First-principles data

Within BLYP, the neutral V_N defect (site 4 of 4) in alpha-silicon nitride (simulation box of 28 atoms) is found to have a net spin magnetization integrated over the cell of 1 Bohr magnetons and a max. atomic spin moment m_s of 0.110 Bohr magnetons.

Within MS2, a neutral C vacancy in K2PdC2 (P-3m1) (30-atom cell) is found to have a net spin magnetization integrated over the cell of 2 Bohr magnetons and a max. atomic spin moment m_s of 0.436 Bohr magnetons.

Within HSE, the Mo_Nb defect (site 1 of 2) in TaNb2BiO10 (No. 38) (1-in-4 replacement) is found to have a net spin magnetization integrated over the cell of 1 Bohr magnetons and a max. atomic spin moment m_s of 0.154 Bohr magnetons.

Within HSE, the S_I defect in a sheet of LuTlPI (S doping level: 25%) (remark: doubtful) is found to have a net spin magnetization integrated over the cell of 0.002 Bohr magnetons and a max. atomic spin moment m_s of 0.000 Bohr magnetons.

The N_O defect (site 2 of 3) in SnSi2O6 (No. 5) (1-in-24 replacement) was studied in GGA-PBEsol, where its net spin magnetization integrated over the cell equals 1 Bohr magnetons and its max. atomic spin moment m_s equals 0.488 Bohr magnetons.

The neutral V_O defect in MnO (manganese monoxide) (No. 166) (simulation box of 28 atoms) was studied in vdW-DF, where its net spin magnetization integrated over the cell equals 0.000 Bohr magnetons and its max. atomic spin moment m_s equals 4.374 Bohr magnetons.

Within GGA-PBE, the neutral V_Te defect in Be4TeO7 (No. 216) (simulation box of 48 atoms) (remark: doubtful) is found to have a net spin magnetization integrated over the cell of 6.001 Bohr magnetons.

Within GGA-PBE, vanadium incorporated on the zirconium sublattice (site 2 of 4) in Zr4PtPd3Si4 (No. 6) (1-in-8 replacement) (remark: doubtful: the moment doesn't fit the electron count, so bands are partly filled on this k-mesh) is found to have a net spin magnetization integrated over the cell of 0.772 Bohr magnetons and a max. atomic spin moment m_s of 0.885 Bohr magnetons.

N substituting for C (site 1 of 4) in 8H-SiC (P63mc) (12.5% N) was studied in LDA (remark: doubtful), where its net spin magnetization integrated over the cell equals 0.134 Bohr magnetons and its max. atomic spin moment m_s equals 0.054 Bohr magnetons.

A neutral P vacancy in AlGaNP (R3m) (28-atom cell) was studied in PBE+D3(BJ) (remark: doubtful), where its net spin magnetization integrated over the cell equals 0.926 Bohr magnetons.

Within r²SCAN, neutral antisite vanadium on the hafnium sublattice (site 2 of 2) in Hf2TiVO8 (No. 1) (simulation box of 36 atoms) is found to have a net spin magnetization integrated over the cell of 4 Bohr magnetons and a max. atomic spin moment m_s of 0.801 Bohr magnetons.

The S_Br defect in RbSn2AsBr2 (No. 187) (1-in-8 replacement) was studied in r²SCAN (remark: doubtful: the moment doesn't fit the electron count, so bands are partly filled on this k-mesh), where its net spin magnetization integrated over the cell equals 0.557 Bohr magnetons and its max. atomic spin moment m_s equals 0.048 Bohr magnetons.

Within PBE+D3(BJ), the Sb_Te defect (site 2 of 3) in Ga4Te3Se (No. 156) (1-in-12 replacement) (remark: doubtful: the moment doesn't fit the electron count, so bands are partly filled on this k-mesh) is found to have a net spin magnetization integrated over the cell of 0.540 Bohr magnetons and a max. atomic spin moment m_s of 0.032 Bohr magnetons.

Within GGA-PBE, the neutral V_F defect (site 3 of 4) in Mg3NiF8 (No. 10) (simulation box of 24 atoms) is found to have a net spin magnetization integrated over the cell of 3 Bohr magnetons and a max. atomic spin moment m_s of 1.380 Bohr magnetons.

Within GGA-PBE, the Pb_Cr defect in CuCrS2 (copper chromium disulfide) (No. 160) (1-in-7 replacement) is found to have a net spin magnetization integrated over the cell of 17 Bohr magnetons and a max. atomic spin moment m_s of 3.005 Bohr magnetons.

The N_O defect (4-fold site) in SnSiO4 (No. 113) (N doping level: 12.5%) was studied in r²SCAN, where its net spin magnetization integrated over the cell equals 1 Bohr magnetons and its max. atomic spin moment m_s equals 0.574 Bohr magnetons.

Within r²SCAN+rVV10, the Cl_Se defect (next to 1 Sn and 2 Ti) in TiSn2S4Se2 (No. 8) (Cl doping level: 25%) (remark: doubtful) is found to have a net spin magnetization integrated over the cell of 0.109 Bohr magnetons and a max. atomic spin moment m_s of 0.037 Bohr magnetons.

The Mg_Sc defect in ScVBr6 (No. 162) (1-in-6 replacement) was studied in r²SCAN, where its net spin magnetization integrated over the cell equals 11 Bohr magnetons and its max. atomic spin moment m_s equals 1.849 Bohr magnetons.

The As_Se defect (site 1 of 3) in InGa3Se3S (No. 156) (1-in-12 replacement) was studied in HSE (remark: doubtful), where its net spin magnetization integrated over the cell equals 0.500 Bohr magnetons and its max. atomic spin moment m_s equals 0.121 Bohr magnetons.

Within GGA-PBEsol, the neutral V_As defect in In2Al2P3As (No. 1) (biaxially strained by +0.5% in the (001) plane (ordered-cell indices), supercell of 32 atoms) is found to have a net spin magnetization integrated over the cell of 1 Bohr magnetons and a max. atomic spin moment m_s of 0.094 Bohr magnetons.

Within PBEsol+D3, the Au_Mg defect in zinc-blende magnesium selenide (1-in-27 replacement) is found to have a net spin magnetization integrated over the cell of 0.996 Bohr magnetons and a max. atomic spin moment m_s of 0.238 Bohr magnetons.

A neutral In vacancy in InGa3As4 (P-43m) (32-atom cell) was studied in r²SCAN+D3(BJ)-ATM (remark: doubtful: the moment doesn't fit the electron count, so bands are partly filled on this k-mesh), where its net spin magnetization integrated over the cell equals 1.889 Bohr magnetons and its max. atomic spin moment m_s equals 0.167 Bohr magnetons.

Ba substituting for K in K2TiF6 (P-3m1) (1 in 6) was studied in GGA-PBE, where its net spin magnetization integrated over the cell equals 1 Bohr magnetons and its max. atomic spin moment m_s equals 0.239 Bohr magnetons.

Within LDA, the neutral V_N defect (site 3 of 4) in alpha-germanium(IV) nitride (simulation box of 28 atoms) (remark: doubtful) is found to have a net spin magnetization integrated over the cell of 0.298 Bohr magnetons and a max. atomic spin moment m_s of 0.024 Bohr magnetons.

A neutral H interstitial in w-BN (P63mc) (36-atom cell) was studied in r²SCAN, where its net spin magnetization integrated over the cell equals 1 Bohr magnetons and its max. atomic spin moment m_s equals 0.368 Bohr magnetons.

Within GGA-PBEsol, the W_Mn defect in MnFe2Al (No. 139) (1-in-8 replacement) (remark: doubtful: the moment doesn't fit the electron count, so bands are partly filled on this k-mesh) is found to have a net spin magnetization integrated over the cell of 2.182 Bohr magnetons and a max. atomic spin moment m_s of 2.306 Bohr magnetons.

The As_Se defect in Al2TeSe (No. 186) (1-in-8 replacement) was studied in r²SCAN+D3(BJ) (remark: doubtful: the moment doesn't fit the electron count, so bands are partly filled on this k-mesh), where its net spin magnetization integrated over the cell equals 0.558 Bohr magnetons and its max. atomic spin moment m_s equals 0.078 Bohr magnetons.

Within r²SCAN+D4, the neutral Al_i defect in InGa2Al3N6 (No. 156) (simulation box of 48 atoms) is found to have a net spin magnetization integrated over the cell of 1 Bohr magnetons and a max. atomic spin moment m_s of 0.120 Bohr magnetons.

Within PBEsol+D3, the P_Te defect (site 1 of 2) in epsilon-gallium(II) telluride (No. 187) (1-in-16 replacement) (remark: doubtful) is found to have a net spin magnetization integrated over the cell of 0.000 Bohr magnetons and a max. atomic spin moment m_s of 0.000 Bohr magnetons.

Within GGA-PBE, the Sb_Sn defect in Mg2SnGeO6 (No. 146) (1-in-4 replacement) is found to have a net spin magnetization integrated over the cell of 0.924 Bohr magnetons and a max. atomic spin moment m_s of 0.208 Bohr magnetons.

Within HSE, a neutral N vacancy (site 6 of 6) in GaAl2N3 (Cm) (24-atom cell) (remark: doubtful) is found to have a net spin magnetization integrated over the cell of 0.500 Bohr magnetons and a max. atomic spin moment m_s of 0.049 Bohr magnetons.

Within GGA-PBEsol, a neutral As-on-In antisite (next to 1 As and 3 Sb) in In3Ga2As3Sb2 (Cm) (30-atom cell) (remark: doubtful) is found to have a net spin magnetization integrated over the cell of 0.222 Bohr magnetons and a max. atomic spin moment m_s of 0.035 Bohr magnetons.